Computed values

* monoclinic Sc2BiSbS4 in C2, no. 5: PET-OMAD-S (machine-learned potential) volume 23.4 Å³ per atom
* tetragonal LaY3Ga4 in P4/mmm, no. 123, aluminum atom occupying a gallium lattice site (AlGa), site fraction 1/16: MS-PBEl density of states within about 0.4 eV of the Fermi level 0.506 states/eV per atom
* tetragonal TiPd(110) slab in P4/mmm, no. 123, t_film = 21.7 Å: DFT-r2SCAN mean distance to the nearest neighbour 2.755 Å, distance between the film's outermost nuclei 20.01 Å, shortest distance between two atoms 2.694 Å
* BaPt3As in C2/c, Au substituting for Pt (9-fold site), 1 in 18: BEEF-vdW density of states within about 0.4 eV of the Fermi level 0.486 states/eV per atom
* AgCuHgSnS4 in I-4, Mn substituting for Cu, 1 in 8: DFT-PBEsol (remark: doubtful: the moment doesn't fit the electron count, so bands are partly filled on this k-mesh) net spin moment of the cell 4.75 μB, largest spin moment on one atom 3.915 μB
* Cu2ZnSnO4 in C2/m, neutral Zn-on-Sn antisite, 32-atom cell, from the pure elements: OFR2 (remark: doubtful: it includes the strain energy of another functional's geometry) defect formation energy 1.77 eV
* monoclinic RbSnCl2I(001) slab in P21/m, no. 11, t_film = 8.2 Å: DFT-r2SCAN distance between the film's outermost nuclei 6.255 Å, shortest distance between two atoms 2.494 Å
* tetragonal Ni3Cu(110) slab in P4/mmm, no. 123, t_film = 5.2 Å: r2SCAN+rVV10 surface energy 2.71 J/m²